Computed values

## a-In–Ga–Zn–O with cation ratio In:Ga:Zn = 5:1:3, In atom (neighbours O at 2.11, 2.11, 2.18, 2.22, 2.24 and 2.28 Å; nearest metal Zn at 3.13 Å; 4.56 Å from the defect) at interstitial H (charge 0; as H on metal; nearest metals Zn at 1.8 Å, In at 2.0 Å, In at 2.7 Å, Zn at 2.9 Å and Zn at 3.6 Å)
HSE06 on r2SCAN geometries results
remark: a learned potential made the glass; the structure isn't a minimum in HSE06; this form is never the stable one in HSE06
s-like net spin within the atom's PAW radius: -0.001 electrons
p contribution to the atom's net spin in its projector augmented-wave (PAW) sphere: 0.002 electrons
d contribution to the atomic spin moment inside the PAW sphere: 0.003 electrons

## LuSi (Cmcm), Si on Lu's site
DFT-r2SCAN results
defect relaxation volume (96-site supercell): -0.1 Å³
QTAIM charge of the Si antisite atom: -0.53 e

## monoclinic HfO2, space group P21/c, doped with magnesium (3.12% of cation sites) and containing 1.56% compensating oxygen vacancies, coherent with the (111) plane of the polar phase at -3% biaxial strain, in its own most stable orientation, one SQS supercell (Hf31MgO63)
r2SCAN+rVV10 results
remark: the monoclinic phase is strongly distorted
CN_eff(Mg): 5.4
average bond length lav of Mg: 2.073 Å
CN_eff(Hf): 6.4
average bond length lav of Hf: 2.104 Å
CN_eff(O): 3.3
average bond length lav of O: 2.107 Å

## amorphous In-Ga-Zn oxide (In:Ga:Zn = 10:1:1), O atom (bonded to 3 In; 3.77 Å from the defect) at interstitial H (charge -1; as a hydroxyl; nearest metals In at 2.6 Å, Ga at 2.7 Å, In at 2.7 Å, In at 2.7 Å and In at 2.8 Å)
DFT-r2SCAN results
remark: such values missed their lab check; a learned potential made the glass; it may ionize in a larger cell; metals trap two of the electrons, and in HSE06 such forms are almost never as stable as charge +1
C_Q(¹⁷O): 4.48 MHz
quadrupole asymmetry parameter η: 0.03

## a-In–Ga–Zn–O with cation ratio In:Ga:Zn = 3:2:1, O atom (bonded to 1 In and 2 Ga at 1.84 to 2.13 Å), undefected host, quenched structure no. 2
r2SCAN with semicore states results
remark: such values missed their lab check; a learned potential made the glass
C_Q(¹⁷O): -4.62 MHz

## the gas-phase dissociation HfBr(NMe2)2⁺ → HfBr(NMe2)⁺ + NMe2
ωB97M-V//ωB97X-D3(BJ) results
remark: not checked against measurements
dissociation energy at 0 K: 4.49 eV

## Si-N bond breaking by acid hydrolysis (H3O⁺ in water, Si3N4 cluster model Si(NH2)2F-NHSiH3), 2 added explicit waters, c(etchant) = 1 mol/L, along the associative path
r2SCAN-D4/SMD//B3LYP-D4 results
remark: this method missed its lab check; the change with temperature is unreliable; probably overstates the barrier, as another protonated group would leave first; another path, with a much lower barrier, may be taken instead; ωB97M-V's Si-N barriers are far below those from measured etch rates
log₁₀(k_TST/s⁻¹) per bond (80 °C, [etchant] = 1 M): 8.0
log₁₀(k_TST/s⁻¹) per bond (160 °C, [etchant] = 1 M): 8.5

## clean molybdenum (110) surface, reaction Me* + H* → CH4 (ligand's removal by adsorbed hydrogen; following CH4 → Me* + H*), periodic surface cell, 1.12 nm²
rev-vdW-DF2//r2SCAN+rVV10 results
remark: not checked against measurements
reaction energy to the separated products: 0.92 eV
reaction energy with products still adsorbed: 0.81 eV
desorption energy of the gaseous product: 0.11 eV